First-principles data

Task: estimate the r2SCAN result for orthorhombic PdCo3 (100) in Imm2 (7.7 Å thin film).
Answer: density of states N(E) averaged over approximately E_F ± 0.2 eV 0.733 states/eV per atom, spin polarization near E_F -73.88 % and maximum local spin moment 2.109 μB